compound & system & theory & remark & result \\
\hline
(2×1) Si(100) with one chlorine atom chemisorbed on each atom of the surface dimers & etch step (*Si)2(*SiCl)SiCl → the surface without it + SiCl2(g) (SiCl2 leaving, with its neighbour's Cl; doped with P; P in place of a subsurface Si, two bonds from the site), supercell cross-section 1.18 nm² & rev-vdW-DF2//r2SCAN+rVV10 & r2SCAN+rVV10 missed its lab check on desorption; a state is metallic, and so sensitive to the k-mesh; for the first to leave a perfect terrace; for very heavy doping, and the dopant's effect is uncertain by about 0.1 eV & energy change on reaction to the separated products 4.30 eV \\
LiF(100) & ligand transfer F* + SnCl2 → Cl* + SnFCl, which hands Cl to a top Li atom (originally bonded to 5 F), 1.18 nm² cell & HSE06-D3(BJ)//r2SCAN+rVV10 & not checked against measurements; the product has a lower form & energy change of reaction, separated reactants to products after desorption 2.12 eV \\
hydroxylated α-Al2O3(0001) with 15.3 bridging OH/nm² & reaction O-H* + AlMe3 → O-AlMe2* + CH4 (first ligand exchange), periodic surface cell, 1.37 nm² & ωB97M-V//r2SCAN+rVV10 & not checked against measurements & reaction energy for the lowest-energy site found, between separated reactants and separated products -2.63 eV \\
Ge(001)-(2×1), bare except at the reaction site & reaction SiH2Cl* → SiH2* + Cl* (decomposition of an adsorbed fragment; the group's Cl moves to a surface Ge atom that is bonded to its site, and its Si atom bonds to a surface Ge atom that is bonded to its site) at neighbouring atoms of two dimers in one row (Ge-SiH2Cl and Ge-Cl), periodic surface cell, 2.56 nm² & RPBE//r2SCAN+rVV10 & not checked against measurements; the reference surface relaxed to a lower form & net energy change on reaction, ΔE 0.52 eV; energy of reaction to the product, lowest-energy site found 0.21 eV \\
dissociation of adsorbed Pt(cyclo[C(CH2)CHCHCHCH]) into Pt* and cyclo[C(CH2)CHCHCHCH]* on Pt(111) & - & optB88-vdW//rev-vdW-DF2 & this method puts whole depositions too far uphill; an adsorbate's ring lies on the surface, and has nearly left its metal & energy change of the surface reaction, each species adsorbed on its own -0.07 eV \\
reaction Ni(acac)2* → Ni(acac)* + acac* on Al-terminated Ni2Al3(10-11) & acac: acetylacetonate & optB88-vdW//rev-vdW-DF2 & this method puts whole depositions too far uphill & energy change of the surface reaction, each species adsorbed on its own -1.46 eV \\
the reaction CH3OH* → CH3* + OH* on Mo(110) precovered with 2.9 (CH3)3CN per nm² & 1.75 nm² cell & optB88-vdW//rev-vdW-DF2 & not checked against measurements & energy change of the surface reaction, each species adsorbed on its own -2.06 eV \\
CH3CCHC(CH2)O* → CH2CCHC(CH2)O* + H* on the Al-terminated NiAl(100) surface & - & rev-vdW-DF2 & not checked against measurements & energy change of the surface reaction, each species adsorbed on its own -0.36 eV \\
reaction Hf(HN(CH3)2)(N(CH3)2)(NH2)(Cp)* → Hf(N(CH3)2)(NH2)(Cp)* + HN(CH3)2* on Hf/N-terminated HfN(100) & - & RPBE//rev-vdW-DF2 & this method puts whole depositions too far uphill & energy change of the surface reaction, each species adsorbed on its own -1.18 eV \\
the reaction SiI3N(CH3)2* → SiI2N(CH3)2* + I* on Si-terminated HfSi(210) (axes b < c < a) & - & rev-vdW-DF2 & not checked against measurements; an adsorbate has partly split & energy change of the surface reaction, each species adsorbed on its own -1.11 eV \\
reaction Ni(CH2CHCH2)(Cp)* + O* → Ni(CH2CHCH2)* + cyclo[CH(O)CHCHCHCH]* on Ni(111) & - & rev-vdW-DF2 & this method puts whole depositions too far uphill & energy change of the surface reaction, each species adsorbed on its own -0.42 eV \\
fluorinated monoclinic HfO2(-111) surface at a F coverage of 18.3 nm⁻² & ligand transfer F* + HBr → Br* + HF, which hands Br to a top Hf atom (originally bonded to 5 F and 3 O), 1.31 nm^2 surface supercell & HSE06-D3(BJ)//r2SCAN+rVV10 & not checked against measurements; a surface atom is also pulled from its site; other bonds change too; the product has a lower form; the starting site has a lower form; the surface is metastable, as it has a lower form & energy change of reaction, separated reactants to products after desorption 0.64 eV; desorption energy of the volatile product 0.85 eV \\
reaction Ru(Me-amd)(CO)* → Ru(CO)* + Me-amd* on Al/Ru-terminated RuAl(110) & Me-amd: N,N'-dimethylacetamidinate & optB88-vdW//rev-vdW-DF2 & this method puts whole depositions too far uphill & energy change of the surface reaction, each species adsorbed on its own 0.50 eV \\
reaction NiCl2* + SiH3* → NiCl* + SiH3Cl* on Ni/Si-terminated NiSi(010) (axes b < a < c) & - & rev-vdW-DF2 & this method puts whole depositions too far uphill; a pose with a barely broken bond is lower & energy change of the surface reaction, each species adsorbed on its own -0.02 eV \\
amorphous SiBCN with 8 at.% H (Si28B24N54C8H10 model) & reaction Si-C + CH3OH → Si-OCH3 + H-C of one molecule with one Si-C bond, at one Si–C bond (1.82 Å) chosen for its low-lying transition state, where the attacked Si has 3 N and 1 C neighbors and the leaving C has 1 B and 2 Si, at 106° and 133° to the bond & r2SCAN+rVV10 & this method missed its lab check on reaction energies; the glass is a bond-switching model; other bonds change too; this glass's gap and easiest reactions may be those of defects; the attacked bond doesn't fully break; counted from a lower form of the glass & net reaction energy E_rxn (reference: molecule in vacuum and empty glass matrix, negative values favorable) -0.97 eV \\
amorphous SrTiO3 & reaction Ti-O + HF → Ti-F + H-O of one molecule with one Ti-O bond, at one 1.84 Å bond picked for a low product, with the attacked Ti bonded to 5 O, and the leaving O to 1 Ti and 4 Sr at angles of 89°, 95°, 105° and 159° to the bond & r2SCAN on r2SCAN+rVV10 geometries & the same calculation in r2SCAN+rVV10 missed its lab check on reaction energies; a learned potential made the glass; other bonds change too; the search is unsure in glasses with a metal; the molecule falls apart with no barrier; the attacked bond doesn't fully break & net reaction energy E_rxn (reference: molecule in vacuum and empty glass matrix, negative values favorable) -2.07 eV \\
OH-terminated α-cristobalite SiO2(101), 4.9 single SiOH/nm² & reaction O-Zr(NMe2)3* + OH → O-Zr(NMe2)2(OH)* + NMe2 (ligand's substitution by a radical; following O-H* + Zr(NMe2)4 → O-Zr(NMe2)3* + HNMe2; the grafted Zr is bonded to one O and one OH of the surface), periodic surface cell, 1.63 nm² & r2SCAN+rVV10 & not checked against measurements; the starting surface has a lower form & energy change on going from the separated reactants to the separated products -1.77 eV \\
InGaZnO4 in the amorphous state & reaction In-O + H2S → In-SH + H-O of one molecule with one In-O bond, lowest identified by screening such bonds & r2SCAN+rVV10 & this method missed its lab check on reaction energies; a learned potential made the glass; the search is unsure in glasses with a metal; the attacked bond doesn't fully break & net reaction energy E_rxn (reference: molecule in vacuum and empty glass matrix, negative values favorable) -0.43 eV \\
surface reaction AlH3Cl* → AlH2Cl* + H* over θ-CuAl2(101) (Al/Cu termination) & - & optB88-vdW//rev-vdW-DF2 & this method puts whole depositions too far uphill & energy change of the surface reaction, each species adsorbed on its own -0.34 eV \\
amorphous As2Se3 & reaction Se-Se + H2O → Se-OH + H-Se of one molecule with one Se-Se bond, at one 2.31 Å bond picked as typical, with the attacked Se bonded to 1 Se and 1 As, and the leaving Se to 1 Se and 1 As at an angle of 103° to the bond & PBE0-D3(BJ) on r2SCAN+rVV10 geometries & the same calculation in r2SCAN+rVV10 missed its lab check on reaction energies; a learned potential made the glass & net reaction energy E_rxn (reference: molecule in vacuum and empty glass matrix, negative values favorable) 1.12 eV \\
the reaction Al(CH3)2* → Al(CH3)* + CH3* on Rh(100) & - & optB88-vdW//rev-vdW-DF2 & this method puts whole depositions too far uphill & energy change of the surface reaction, each species adsorbed on its own -0.71 eV \\
dissociation of adsorbed SiH3Cl into SiH2Cl* and H* on Si-terminated NbSi2(10-12) bearing 3.9 N(CH3)2 per nm² & cell cross-section 1.53 nm^2 & r2SCAN+rVV10//rev-vdW-DF2 & not checked against measurements; an adsorbed state may be short-lived & energy change of the surface reaction, each species adsorbed on its own -0.97 eV \\
bare InAs(110) & etch step (*AsH)(*Cl)InCl2 → the surface without it + InCl3(g) (InCl3 leaving; once the site has reacted with 3 HCl), 1.57 nm² cell & ωB97M-V//r2SCAN+rVV10 & not checked against measurements & ΔE to the separated products 1.88 eV; desorption energy of the volatile product 1.88 eV \\
reaction Ti(N(CH3)2)* + H* → Ti* + HN(CH3)2* on Si/Ti-terminated Ti5Si3(0001) & - & rev-vdW-DF2 & this method puts whole depositions too far uphill; the program warned about an electronic state & energy change of the surface reaction, each species adsorbed on its own 1.57 eV \\
bare β-Ga2O3(010) & ligand transfer O* + TiF4 → O-TiF3* + F*, which hands F to a top Ga atom (originally bonded to 3 O), 1.37 nm² cell & rev-vdW-DF2//r2SCAN+rVV10 & not checked against measurements; includes a rearrangement of the surface; other bonds change too; the surface is metastable, as it has a lower form & reaction energy relative to the separated reactants, at the most favorable site found -3.23 eV \\
β-phase Si3N4(0001) with mixed surface termination, 6.0 NH2 plus 6.0 NH per nm² & etch step (*N)2(*NH)Si(NH2) + HF(g) + NH3(g) → (*N)(*NH)SiF(NH2) + *NH + NH3(g) (HF breaking the Si-N back bond (to *N), with NH3 as the proton's relay), 1.50 nm^2 surface supercell & RPBE//r2SCAN+rVV10 & not checked against measurements & energy change of reaction, separated reactants to products after desorption 1.40 eV; minimum ΔE_rxn over the sites sampled (separated reactants → separated products) 0.04 eV; E(adsorbed products) − E(separated reactants) 1.34 eV \\
adsorbate-free TiN(100) & reaction CoCp(CO)2 → Co(C5H5)(CO)* + CO* (dissociative adsorption), periodic surface cell, 1.16 nm² & r2SCAN+rVV10 & not checked against measurements & reaction energy relative to the separated reactants -1.07 eV \\
reaction HCOOH* → HCO* + OH* on Ru(10-15) precovered with 1.2 dmbd per nm² & 1.69 nm² cell, dmbd: 2,3-dimethylbutadiene & optB88-vdW//rev-vdW-DF2 & not checked against measurements; an adsorbed state may be short-lived & energy change of the surface reaction, each species adsorbed on its own -1.05 eV \\
the reaction cyclo[CH2CH2CH2CHCHCH]* → chd* + H* on Mo/Si-terminated tetragonal MoSi2(110) & chd: 1,3-cyclohexadiene & RPBE//rev-vdW-DF2 & not checked against measurements & energy change of the surface reaction, each species adsorbed on its own 0.09 eV \\
Hf2Si2O5N2 in the amorphous state & reaction Hf-N + HCl → Hf-Cl + H-N of one molecule with one Hf-N bond, at one 2.06 Å bond picked for a low product, with the attacked Hf bonded to 5 O and 1 N, and the leaving N to 1 Si and 2 Hf at angles of 100° and 120° to the bond & PBE0-D3(BJ) on r2SCAN+rVV10 geometries & the same calculation in r2SCAN+rVV10 missed its lab check on reaction energies; a learned potential made the glass; other bonds change too; the search is unsure in glasses with a metal; the molecule falls apart with no barrier; the attacked bond doesn't fully break; counted from a lower form of the glass & net reaction energy E_rxn (reference: molecule in vacuum and empty glass matrix, negative values favorable) -1.64 eV \\
SnO2 in the amorphous state & reaction Sn-O + H2 → Sn-H + H-O of one molecule with one Sn-O bond, for one 2.05 Å Sn–O bond chosen for its low-energy transition state, attacked Sn coordinated by 5 O, leaving O by 3 Sn, Sn–O–Sn angles 102° and 131° to that bond & r2SCAN on r2SCAN+rVV10 geometries & the same calculation in r2SCAN+rVV10 missed its lab check on reaction energies; a learned potential made the glass; other bonds change too; the search is unsure in glasses with a metal; reducing the cations instead may be far more favourable; the attacked bond doesn't fully break & net reaction energy E_rxn (reference: molecule in vacuum and empty glass matrix, negative values favorable) -0.45 eV \\
the reaction Si2H6* → 2 SiH3* on Si-terminated MnP-type RhSi(011) (axes b < a < c) precovered with 4.4 PF3 per nm² & 1.58 nm² cell & optB88-vdW//rev-vdW-DF2 & not checked against measurements; an adsorbed state may be short-lived & energy change of the surface reaction, each species adsorbed on its own -0.34 eV \\